Calculated properties

Compound; Symmetry; Method; Remark; K/μ; Longitudinal sound velocity [km s⁻¹]; Transverse elastic wave velocity vt [km s⁻¹]; Debye sound velocity vD [km s⁻¹]; TD [K]; Minimal lattice thermal conductivity (k_min) [W/(m·K)]
Hf₆C₂N₃; P3̄1m, trigonal; r2SCAN meta-GGA; metallic, and in good metals electrons carry most of the heat; 1.55; 5.65; 3.33; 3.69; 467; 1.2
AlZn₂Cu₃; Cmmm, orthorhombic; r2SCAN meta-GGA; metallic, and in good metals electrons carry most of the heat; 2.89; 5.09; 2.48; 2.79; 357; 1.0
Ga₃Pd₂RhMg₃; P6̄2m, hexagonal; r2SCAN meta-GGA; metallic, and in good metals electrons carry most of the heat; 2.70; 4.70; 2.34; 2.63; 310; 0.82
Sc₃LaTe₆; P2₁/m, monoclinic; r²SCAN+rVV10; -; 2.07; 3.93; 2.13; 2.38; 228; 0.47
NbCo6Al5; Cmmm; r2SCAN meta-GGA; metallic, and in good metals electrons carry most of the heat; 1.57; 7.04; 4.13; 4.58; 595; 1.6
ZnMg₂O₃; Cc, monoclinic; r2SCAN meta-GGA; -; 2.82; 7.18; 3.53; 3.96; 517; 1.5
Y₈Si₃Te₃S; R3̄m, rhombohedral; r²SCAN+rVV10; metallic, and in good metals electrons carry most of the heat; 1.55; 5.00; 2.95; 3.27; 321; 0.66
Cd₅Te₄Se; P3m1, trigonal; r²SCAN+rVV10; -; 3.35; 3.28; 1.51; 1.71; 158; 0.34
C₁₂H₈CdI₂N₄O; P2₁, monoclinic; r²SCAN+rVV10; -; 3.33; 2.73; 1.26; 1.42; 175; 0.50
PtY₂N₂; I4/mmm, tetragonal; r2SCAN meta-GGA; -; 1.79; 5.68; 3.22; 3.58; 432; 1.1
VLi₂Cl₄; Cmmm, orthorhombic; r²SCAN+U; -; 1.56; 4.45; 2.62; 2.90; 322; 0.75
Sr8As5S; I-4; r²SCAN+rVV10; metallic, and in good metals electrons carry most of the heat; 1.74; 4.05; 2.31; 2.57; 248; 0.51
nickel carbodiimide (NiCN₂); P6₃/mmc, hexagonal; r2SCAN meta-GGA; -; 2.79; 6.90; 3.40; 3.82; 531; 1.7
Sn₂AgYSe₄; P2/m, monoclinic; r²SCAN+rVV10; -; 2.38; 3.98; 2.07; 2.31; 234; 0.52
NaCo2As3O10; P-1; r²SCAN+U; -; 2.05; 5.23; 2.84; 3.17; 407; 1.1
SnFr₂I₆; Fm3̄m, cubic; r²SCAN+rVV10; -; 1.89; 2.06; 1.15; 1.28; 107; 0.19